Simulation summary

At the PBEsol level, Zn3Ge5Re4O6N10 (R3m, rhombohedral) shows a volume of 10 Å³ per atom. At the HSE06 level, Al6Be8Mg3Ge2N16 (P-3m1, trigonal) shows a least vertical distance from the electrons' band to the next, near its edge, in HSE06, up to 5 eV of 0.56 eV. When SiC (R3m) is measured, the formation enthalpy is -65.6 kJ/mol (15R, 298 K). At the r²SCAN level, 15R-silicon carbide (R3m, rhombohedral) shows an energy of formation of -0.3 eV per atom. At the PBEsol level, ZrSc4N5 (I4/mmm, tetragonal) shows a bulk modulus of 226 GPa. At the r²SCAN+rVV10 level, YKSe2 (R-3m, rhombohedral) shows a computed band gap of 2.3 eV. At the r²SCAN+rVV10 level, NdTlS2 (R-3m, rhombohedral) shows an energy of formation of -1.7 eV per atom. According to r²SCAN+rVV10, KVCl3 (P63/mmc) has a density of 2.72 g/cm³ and a cohesive energy of 3.96 eV/atom. According to r²SCAN+rVV10, LaNaSi2Te2O12 (P312, trigonal) has a shear modulus of 57 GPa and a Young's modulus of 144 GPa. According to r²SCAN, Al7Au24La16At (Cm, monoclinic) has an energy of formation of -0.9 eV per atom. At the r²SCAN level, the (001) VNbO5 surface (P4/nmm, tetragonal) shows an ionization potential of 8.0 eV. According to r²SCAN+rVV10, CuZn5S5I (Pmc21) has a net moment of 0.0 μB per atom. According to r²SCAN, LuGe2 (I41/amd) has a net moment of 0.0 μB per atom. According to r²SCAN, Zr15Ge6C10 (P-3m1, trigonal) has a density of 6.59 g/cm³, an energy above competing phases of 24 meV/atom, a cohesive energy of 6.88 eV/atom and a states at Fermi level of 0.25 per eV per atom. According to r²SCAN, Bi2Nb4Ta19 (P4/mmm, tetragonal) has an energy of formation of 0.0 eV per atom. According to PBEsol, Zr8Ti4In4C6Bi3As (P-3m1, trigonal) has a volume of 18 Å³ per atom. According to LDA, ReAg8Sb7Te16 (R-3m, rhombohedral) has a computed band gap of 0.0 eV. According to r²SCAN+rVV10, a (100)-oriented surface of InBF4 (indium(I) tetrafluoroborate) (Pnma, orthorhombic) (remark: perhaps lowered by a distortion) has a surface energy of 0.2 J/m². According to r²SCAN, the (110) barite-type strontium fluoroberyllate surface has a surface energy of 0.5 J/m². According to an optimally tuned hybrid (PBE-based), AlAs (P42/mnm) has a tuned share of exact exchange at short range of 30.8 % and a spread of the Wannier function that it's tuned on of 2.93 Å². At the PBEsol level, CdB14As4P12 (P-42m) shows a bulk modulus of 122 GPa. At the PBEsol level, VAg2LaO5 (I4/mcm, tetragonal) shows a volume of 14 Å³ per atom. According to r²SCAN+rVV10, SnTe8 (P3121, trigonal) has a volume of 32 Å³ per atom. At the r²SCAN level, RuZrTe (F-43m, cubic) shows a density of 8.53 g/cm³ and a cohesive energy of 5.58 eV/atom. According to r²SCAN+rVV10, Zn2Co2La4NaB2 (I4/mmm, tetragonal) has a shear modulus of 24 GPa and a Young's modulus of 60 GPa.